Simulation summary

[r2SCAN+rVV10] bare Ru(0001), tetrakis(ethylmethylamido)hafnium adsorbed on a full inhibitor layer of (dimethylamino)trimethylsilane (bound by SiMe3(NMe2) → SiC5H14N* + ½ H2; 1.9 per nm²), 1.57 nm² cell: shortest distance from the molecule's H to an inhibitor's C = 2.58 Å, height of the precursor's Hf above the undisturbed layer's top heavy atom = 3.3 Å, net Bader charge of the adsorbed molecule = 0.00 e